{"compound": "BaCrO4", "space_group": "Cmcm", "system": "(001) surface, 11.9 Å film", "method": "optB88-vdW", "remark": "doubtful: it includes the strain energy of another functional's geometry", "surface energy [J/m^2]": 0.39}
{"compound": "Ni₂Pd₁₃ (010)", "space_group": "P1̄, No. 2", "system": "slab thickness = 12.6 Å", "method": "DFT-HSE06", "remark": "doubtful: it includes the strain energy of another functional's geometry", "surface energy [J/m^2]": 1.51}